Computed values

orthorhombic Ru3B in Cmcm, (110) face, 10.6 Å slab / DFT-PBEsol / calculated bandgap: 0.0 eV
FeCo7Ni2 in P3m1, Ru substituting for Co (site 2 of 7), 3.57% Ru / DFT-PBEsol / mean density of states in a window of roughly ±0.4 eV centred on EF: 1.099 states/eV per atom / spin polarisation near the Fermi level: -34.59 % / net μ_spin per cell: 56.02 Bohr magnetons / maximum site-projected spin moment: 2.296 Bohr magnetons
monoclinic TiMoSe4 in Cm, isolated sheet, 1L / r²SCAN+D3(BJ)-ATM / mean density of states in a window of roughly ±0.2 eV centred on EF: 0.538 states/eV per atom
cubic MgZrRhIn in F-43m, Ta_Zr, 1 in every 16 substituted / SOGGA (remark: doubtful: it includes the strain energy of another functional's geometry) / ΔE_sub: 1.5 eV
tetragonal ScZrS in P4/nmm, Mo_Sc, 1 in every 8 substituted / r²SCAN+SOC / ΔE_sub: 3.2 eV
monoclinic Pb2Sn2SeTe3 in C2/m, (100) face, 21.8 Å slab / DFT (LDA) (remark: doubtful: it includes the strain energy of another functional's geometry) / γ_surf: 0.6 J/m²
trigonal Ni2Au3CuSn6 in P-31m, (11-20) face, 3.6 Å slab / vdW-DF-cx / calculated bandgap: 0.0 eV
monoclinic Zn4SSe3 in Cm, (010) face, 3.9 Å slab / DFT-HSE06 / calculated bandgap: 3.5 eV
hexagonal Zr3Co2Cu3 in P-62m / DFT-PBEsol (remark: without LO-TO splitting) / highest Γ-point phonon frequency: 228 cm-1
orthorhombic Pt4In in Imma / rev-vdW-DF2 / mean density of states in a window of roughly ±0.2 eV centred on EF: 0.650 states/eV per atom
PdAgSn2, thin film exposing the (11-20) face, thickness ≈ 10 Å, Ga substituted for the outermost Sn / DFT-PBEsol / mean density of states in a window of roughly ±0.2 eV centred on EF: 0.469 states/eV per atom
trigonal Pd2SnSe3 in P-3m1, (0001) face, 15.0 Å slab / DFT-HSE06 / WF: 4.6 eV
monoclinic Cd6ZnHg3Se2Te8 in Pm / PBEsol+D3(BJ) / calculated bandgap: 0.0 eV
trigonal Hf3Zr2Se7Te3 in P3m1 / HSE06+D3(BJ) / mean density of states in a window of roughly ±0.4 eV centred on EF: 0.143 states/eV per atom
Ag4SnSiS2Te4 in Cm / PET-OMAD-S (machine-learned potential) / formation enthalpy: -0.1 eV atom⁻¹
orthorhombic Ta2Ti3NbMo10 in Amm2 / DFT-PBEsol / cell volume per atom: 16 Å^3/atom
monoclinic SrPt2InSb in P2_1/m, (010) face, 9.0 Å slab / DFT-PBEsol / WF: 3.8 eV
IrSbAs, (001) film, about 9 Å thick (on the ordered crystal's own axes), with P for the outermost As / DFT-PBEsol / avg. NN distance rNN: 2.412 angstrom / thickness t measured between outermost atomic centres: 6.973 angstrom / substituent–host nearest-neighbor distance in the film: 2.242 angstrom
orthorhombic YRu2CP in Cmcm, (100) face, 3.7 Å slab / DFT-r2SCAN / γ_surf: 1.9 J/m²
orthorhombic Ta5B2Ge in Fmmm, Hf_Ta (4-fold site), 1 in every 20 substituted / rMS-RPBEl / mean density of states in a window of roughly ±0.4 eV centred on EF: 0.383 states/eV per atom
monoclinic Rb4AuI2Cl in P2/m, Se_Cl, 1 in every 4 substituted / DFT-r2SCAN / net μ_spin per cell: 1 Bohr magnetons / maximum site-projected spin moment: 0.846 Bohr magnetons
Sr2PdZn in R3m, (11-20) surface, 4.4 Å film / DFT (LDA) (remark: doubtful: it includes the strain energy of another functional's geometry) / γ_surf: 0.8 J/m²
monoclinic Ga6As3P2Sb in Cm / PBE0 (remark: doubtful: it includes the strain energy of another functional's geometry) / excess enthalpy over a mechanical mixture of Cm Ga6P5Sb and Cm Ga6As5Sb: 16.39 meV per atom
orthorhombic Ta3MoSi2 in Fmm2, (110) face, 4.3 Å slab / DFT-HSE06 (remark: doubtful) / WF: 4.0 eV